{"compound": "Ti5TeS3", "space_group": "Cm, No. 8", "method": "PET-MAD-S 1.6 (machine-learned potential)", "formation energy [eV per atom]": -1.3}
{"compound": "TiV3In2C2", "space_group": "P3m1, No. 156", "method": "AM05", "remark": "doubtful: it includes the strain energy of another functional's geometry", "formation energy [eV per atom]": -0.5}
{"compound": "CrRh2", "space_group": "Cm, No. 8", "method": "DFT (PBEsol)", "formation energy [eV per atom]": -0.1}
{"compound": "LaZnAl2Ge", "space_group": "I4mm, No. 107", "method": "HSE06 hybrid DFT", "remark": "doubtful: it includes the strain energy of another functional's geometry", "formation energy [eV per atom]": -0.5}
{"compound": "Rh3Al4", "space_group": "R-3m", "method": "vdW-DF-C09", "remark": "doubtful: it includes the strain energy of another functional's geometry", "formation energy [eV per atom]": -0.9}
{"compound": "CoFe2Si", "space_group": "Fm-3m", "method": "BEEF-vdW", "formation energy [eV per atom]": -0.2}
{"compound": "ZrMoCrN3", "space_group": "Imm2, No. 44", "method": "N12", "formation energy [eV per atom]": -0.6}
{"compound": "Pb4Zn3Se7", "space_group": "R3m, No. 160", "method": "WC", "remark": "doubtful: it includes the strain energy of another functional's geometry", "formation energy [eV per atom]": -0.5}